* V_O + Cl near the interface of m-HfO2(001) on amorphous SiO2, interface 1, 0.2 Å deep in the monoclinic HfO2: TASK (remark: one site in one model; the defect moves or rebonds away from this site; includes a wider rearrangement of the stack; its depth differs with its charge; the same calculation in HSE06 missed its lab check) transition level above valence band of monoclinic HfO2 (+1/-1) 4.03 eV